Calculated properties

Nb2S2SeTe in P3m1, trigonal, neutral Se vacancy (V_{Se}), 24-atom cell, from the pure elements; PBE+rVV10L (remark: doubtful: it includes the strain energy of another functional's geometry); defect formation enthalpy ΔHf 2.29 eV
LaNi2Si2, (100) surface slab, about 8 Å thick (on the ordered crystal's own axes); RPBE; work function φ 3.65 eV
(11-20) ordered Mg0.5Zn0.5Se surface in R3m, rhombohedral, 12.4 Å film; DFT (LDA) (remark: doubtful: it includes the strain energy of another functional's geometry); surface energy γ 0.51 J m-2
(10-10) anti-CdI2-type dititanium oxide surface in P-3m1, trigonal, 7.7 Å film; DFT (LDA) (remark: doubtful: it includes the strain energy of another functional's geometry); surface energy γ 2.97 J m-2
AlVO4 (aluminum vanadate) in I-4m2, tetragonal; DFT (PBEsol); computed lowest direct band-gap energy E_dir 0.770 eV
CaF2-type nickel disilicide, substitutional Sb impurity at the Si site (Sb_{Si}), 1 in 16; r2SCAN+rVV10; average DOS within approximately ±0.4 eV of the Fermi level 0.297 states/eV per atom
LaYO3 (lanthanum yttrium oxide) in P3m1, trigonal, (11-20) facet, 5.7 Å film; DFT (PBEsol); average nearest-neighbor distance 2.198 angstrom; height difference between the highest and lowest nuclei in the film 4.399 angstrom; minimum nearest-neighbour distance 2.062 angstrom
Ag2Cr3Se5STe in P31m, trigonal; DFT (PBEsol) (remark: doubtful: the cell and its end members may not have kept one structure); enthalpy of mixing ΔH_mix from the P-62m end members Ag2Cr3S6Te and Ag2Cr3Se6Te -1.135 meV per atom
GaAlNAs in P3m1, trigonal, neutral antisite Ga on the Al sublattice (Ga_{Al}) (4-fold site), 32-atom cell; DFT (PBE); mean outward NN displacement Δr around the defect 0.011 angstrom; maximum change in position of a host atom 0.022 angstrom
In3GaN4 in P63mc, neutral In-on-Ga antisite, 32-atom cell; DFT (LDA); mean outward NN displacement Δr around the defect 0.145 angstrom; maximum change in position of a host atom 0.155 angstrom
(1 1 0) HfNbC2 surface in P4/mmm, tetragonal, 9.1 Å film; DFT (r2SCAN); computed E_gap 0.00 eV
WGe2 (tungsten digermanide) in I4/mmm, tetragonal, neutral W vacancy (V_{W}), 48-atom cell, W-rich; DFT (PBEsol); defect formation enthalpy ΔHf 1.27 eV
InBPSb in P3m1, trigonal; PET-MAD-S 1.6+D3(BJ) (machine-learned potential); atomic volume 21.4 Å³/atom
BiSb5Te9 in Cm, monoclinic, 2D slab, 1 layer; DFT (r2SCAN); electron affinity χ 4.19 eV
(11-20) CuPt-ordered InAs0.5Sb0.5 surface, 8.9 Å film; DFT (PBE); electron affinity χ 3.95 eV
CrB-type YSi in Cmcm, (100) surface, 8.6 Å film; DFT (PBE); average DOS within approximately ±0.2 eV of the Fermi level 0.873 states/eV per atom